Computed values

When Si on Al's site next to Si on Al's site in theta-Al2O3 (space group C2/m) (charge -1, spin 1/2, on the Al site with 4 O at a mean 1.77 Å and the Al site with 6 O at a mean 1.93 Å, about Cs symmetry) is calculated with r2SCAN on HSE06 geometries (remark: this charge is never the stable one), the total spin population on the Al atoms is 0.34 electrons, the total spin population on the O atoms is 0.38 electrons and the total spin population on the Si atoms is 0.28 electrons.

We ran r2SCAN+rVV10 on polar orthorhombic (Pca21) ZrO2 with Ca on 6.25% of the cation sites and Mo on 6.25% of the cation sites (stress-free, one quasi-random Zr28Ca2Mo2O64 cell, uniform polarization reversal through the tetragonal structure) (remark: not checked against measurements) and found that its energy difference between the reversed and initial states at fixed dopant positions is -8.0 meV per formula unit and its switched charge density along c divided by two (P_s) is 52.2 μC/cm².

We ran r2SCAN+rVV10 on the reaction Si-H* + SiH2(NHtBu)2 → Si-NHtBu* + SiH3(NHtBu) (ligand's swap with surface hydrogen) on 2×1-reconstructed Si(100) surface with each dimer atom capped by a single hydrogen atom (1.18 nm² cell) and found that its ΔE_ZPE for the forward barrier from the adsorbed state is 0.01 eV, its ΔZPE (separated reactants → transition state) is 0.00 eV, its ZPE correction to the pre-reaction adsorption energy is 0.00 eV and its change in zero-point energy from isolated reactants to isolated products is -0.03 eV.

When the etch step (*N)2(*NH)SiF + HF(g) + NH3(g) → (*N)(*NH)SiF2 + *NH + NH3(g) (HF breaking the Si-N back bond (to *N), with NH3 as the proton's relay) on β-Si3N4(0001) with 6.0 NH2 and 6.0 NH per nm² (1.50 nm² cell) is calculated with ωB97M-V//r2SCAN+rVV10 with a CCSD(T) cluster correction (remark: not checked against measurements; a better way to the gas may need less), the desorption energy of the volatile product is 0.22 eV.

When the Fe_Y defect in C-type Y2O3 (charge -2, spin 3/2, on the Y site with 6 O at a mean 2.28 Å, about C1 symmetry) is calculated with r2SCAN on HSE06 geometries, the total spin population on the Fe atoms is 3.13 electrons, the total spin population on the O atoms is 0.04 electrons and the total spin population on the Y atoms is -0.17 electrons.

We ran HSE06 on the Y_Al–v_N complex in wurtzite AlN (charge -2, spin 1/2, about Cs symmetry, nucleus: Al with 4 N at 1.86 to 1.90 Å, 5.3 Å from the atom with the most spin, mean of 2 alike) and found that its ²⁷Al nuclear quadrupole coupling constant (NQCC) is -3.14 MHz, its EFG asymmetry parameter η is 0.66, its site spin magnetisation (Voronoi-cell integration) is 0.012 electrons, its atomic s spin population ρ_s (PAW sphere) is 0.004 electrons, its integrated p spin density inside the atomic PAW sphere is 0.005 electrons and its d contribution to the site's PAW-sphere spin magnetisation is 0.001 electrons.

We ran r2SCAN+rVV10//rev-vdW-DF2 on transfer of the CH3N(CH3)CH2CHN(CH3)CH3 ligand from adsorbed Ni(CH3N(CH3)CH2CHN(CH3)CH3) to the Ni(111) surface, giving Ni* and CH3N(CH3)CH2CHN(CH3)CH3* (remark: the same calculation in rev-vdW-DF2 missed its lab check) and found that its energy barrier for the surface reaction from the adsorbed initial state is 0.75 eV.

When InAs (F-43m) with N on 3.12% of the As sites (5.6×10²⁰ cm⁻³) (periodic array of neutral dopants, at the undoped r2SCAN+rVV10 lattice, no spin-orbit coupling) is calculated with r2SCAN (remark: not checked against measurements; the doped cell's gap is inverted; the doped cell is a semimetal), the impurity scattering potential for electrons (rms matrix element times cell volume) at q = 0.90 Å⁻¹ and 1.27 eV from the conduction band edge is 360 eV Å³.

When a perovskite BaZrO3 supercell of 8 formula units with 1 Zr replaced by W and 1 Ba removed (lowest arrangement found, stress-free, space group R3m, pseudocubic axes a ≤ b ≤ c) is calculated with r2SCAN+rVV10 (remark: not checked against measurements), the unit-cell dimension a is 4.161 Å, the b-axis length is 4.161 Å, the cell length c is 4.161 Å, the V per formula unit is 72.03 Å³, the mean angle subtended at a shared anion by adjacent octahedral cations is 173.9 degrees and the max(abs(α − 90°), abs(β − 90°), abs(γ − 90°)) is 0.1 degrees.

We ran harmonic transition-state theory on rev-vdW-DF2 on CH3C(O)2CHC(O)O(ads) → CH3C(O)2CC(O)O(ads) + H(ads) on the Rh(100) surface (remark: this method missed its lab check on barriers) and found that its log₁₀ of the forward rate constant k_f (s⁻¹) at 200 °C is 5.3, its log₁₀ of the forward rate constant k_f (s⁻¹) at 300 °C is 6.8, its log₁₀ of the forward rate constant k_f (s⁻¹) at 400 °C is 7.9 and its common logarithm of the rate constant of the back reaction in s⁻¹ per site, at 300 °C and unit coverages is 6.1.

We ran rev-vdW-DF2 on the band of the antisymmetric deformation of CH3 bonded to Si (4 modes per cell) at the reacting site after the step O-H* + SiMe3(NEt2) → O-SiMe2(NEt2)* + CH4 on amorphous SiO2 with a surface OH density of 4.1 nm⁻² (1.5 nm² cell) (remark: such values missed their lab check in r2SCAN+rVV10; one small patch, and a learned potential made the glass; the product may have lower forms) and found that its intensity-weighted band center in the harmonic approximation is 1401 cm^-1.

When the reaction Al(N(CH3)2)2* + ZrF4* → Al(N(CH3)2)2F* + ZrF3* on Al-terminated D023-ZrAl3(110) is calculated with rev-vdW-DF2 (remark: this method missed its lab check), the energy barrier measured from the isolated adsorbed reactants is 0.85 eV.

We ran PBE0-D3(BJ)//ωB97X-D3(BJ) on the gas-phase dissociative electron attachment e⁻ + Si(OMe)3(Me-amd) → Si(OMe)2(Me-amd)⁻ (rearranged) + OCH3 (Me-amd: N,N'-dimethylacetamidinato) (remark: not checked against measurements) and found that its 0 K thermochemical threshold energy is 3.72 eV.

We ran r2SCAN on an N dangling bond back-bonded to two Si with H added, near the interface of Si3N4 with the polar faces of GaN (5.3 Å into the amorphous Si3N4 from interface 1, the Ga face, (0001), of GaN against Si3N4) (remark: one site in one model; a lower structure may be missing; not checked against measurements) and found that its hydrogen binding energy referenced to the isolated atom (Fermi energy at the center of the GaN bandgap, positive if favorable) is 4.36 eV and its H binding energy E_b (free-atom reference, positive if bound, E_F at the GaN CBM) is 3.45 eV.

We ran r2SCAN on an In atom (bonded to 6 O; to 5 O without the defect; 2.80 Å from the defect) at interstitial H (charge +1; as a hydroxyl; nearest metals Zn at 2.5 Å, Zn at 2.5 Å, In at 2.7 Å, In at 2.7 Å and In at 2.8 Å) in amorphous In-Zn oxide (In:Zn = 5:1) (remark: such values missed their lab check, which had only other elements; a learned potential made the glass) and found that its ¹¹⁵In C_Q is 178 MHz and its EFG asymmetry parameter η is 0.82.

We ran PBEsol on HSE06 geometries on Al on In's site with added H (charge +1; 3.5 Å into the amorphous In2O3 from the interface; nearest its centre are O at 1.5 Å, Al at 1.6 Å and H at 1.6 Å) in a stack of non-crystalline HfO2 layer over a non-crystalline In2O3 underlayer (remark: atoms' shifts narrowly missed their lab check; one small model of the interface; includes a wider rearrangement of the stack) and found that its defect-induced initial-state ΔE_B(O 1s) for one atom at a distance of 1.5 Å from the defect center is 1.03 eV, its defect-induced initial-state ΔE_B(O 1s) for one atom at a distance of 1.8 Å from the defect center is -0.33 eV, its defect-induced initial-state ΔE_B(O 1s) for one atom at a distance of 2.1 Å from the defect center is 0.15 eV, its defect-induced initial-state ΔE_B(O 1s) for one atom at a distance of 2.6 Å from the defect center is 0.41 eV, its defect-induced initial-state ΔE_B(In 3d) for one atom at a distance of 2.9 Å from the defect center is 0.30 eV and its defect-induced initial-state ΔE_B(O 1s) for one atom at a distance of 2.9 Å from the defect center is 0.16 eV.